formula & system & method & remark & result \\
\hline
OH-terminated α-cristobalite SiO2(101) bearing 4.9 single Si–OH groups per square nanometer & C atom (in C4H13N2O3Si; bonded to 3 H and N; one of 3 alike) of the adsorbed product of the step O-SiH(NMe2)2* + O3 → O-SiH(NMe2)(NMeCH2-OOOH)* (earlier: SiH(NMe2)3 binds at O-H and loses NMe2 as HNMe2), coverage = 0.61/nm2 & r2SCAN+rVV10 & the product may have lower forms & distance from C to its nearest bonded H neighbour 1.09 Å; longest C–H bond length 1.10 Å; bond distance R(C–N) 1.48 Å; vertical offset Δz from the highest non-H atom of the pre-adsorption surface 1.8 Å \\
ZrO2(-111) (monoclinic, clean surface) & C atom (bonded to 3 H and N; C-N 1.46 Å) of intact adsorbed Sn(NMe2)4, coverage = 0.75/nm2 & r2SCAN+rVV10 & - & distance from C to its nearest bonded H neighbour 1.09 Å; longest C–H bond length 1.11 Å; vertical offset Δz from the highest non-H atom of the pre-adsorption surface 1.3 Å \\